DFT results

Y diffusion by exchange with a vacancy in Ti$_2$AlN [P6$_3$/mmc] (substituting for Al, as a complex with a vacant Al site) was studied in r2SCAN, where its magnetic moment of Y (at the transition state) equals 0 μB, its relaxation volume (at the transition state) equals 11.6 Å³, its shortest Y-Al distance (at the transition state) equals 2.80 Å and its shortest Y-Ti distance (at the transition state) equals 2.81 Å.